DFT results

[DFT-HSE06] MnBO3 [R-3]: calculated minimum vertical gap between the valence and conduction bands = 1.79 eV
[DFT-HSE06] F9 K3 Ni2 Zn1 [#164]: calculated minimum vertical gap between the valence and conduction bands = 6.33 eV
[DFT-HSE06] C5H6ClNO5 [#2]: calculated minimum vertical gap between the valence and conduction bands = 4.14 eV, calculated band gap with SOC = 4.01 eV
[DFT-HSE06] O6 Sn1 Sr2 Ti1 [#225]: calculated minimum vertical gap between the valence and conduction bands = 4.85 eV, calculated band gap with SOC = 4.83 eV, calculated minimum vertical band gap in the presence of SOC = 4.83 eV